Task: estimate the transition-state theory on HSE06-D3(BJ)//r2SCAN+rVV10 result for the reaction O-H* + MoO2Cl2 → O-MoO2Cl* + HCl at a full inhibitor layer of (dimethylamino)trimethylsilane (bound by SiMe3(NMe2) + H* → SiC3H9* + C2H7N; 2.5 per nm²) on (101)-oriented α-cristobalite SiO<sub>2</sub> with single ≡Si–OH groups at a surface concentration of 4.9 nm⁻² (1.63 nm² periodic slab, gas held at 10 Pa) (remark: not checked against measurements; with estimated vibrations).
Answer: Arrhenius activation energy referenced to the adsorbed state at 400 °C 0.92 eV, decadic logarithm of the rate coefficient in s⁻¹ for reaction out of the adsorbed state at 400 °C 3.7, log10 of the back-reaction rate constant in s⁻¹ at 400 °C 8.8 and log10 of the fraction of impinging molecules that react at 400 °C -9.8